Calculated properties

According to r²SCAN+rVV10 on rescaled r²SCAN geometries, B migration by the interstitial mechanism in Ru (P63/mmc) (remark: the same calculation in r2SCAN missed its lab check on diffusivities) has a migration barrier for 3D diffusion without ZPE correction of 2.04 eV and a migration energy E$_{m}$ for three-dimensional diffusion including r2SCAN ZPE of 1.99 eV.

At the DFT (r2SCAN) level, interstitial F (F$_{i}$) diffusion in RuSi (Pm-3m) (remark: not checked against measurements) shows a migration barrier for 3D diffusion without ZPE correction of 0.75 eV and a ZPE-corrected migration barrier for 3D diffusion of 0.72 eV.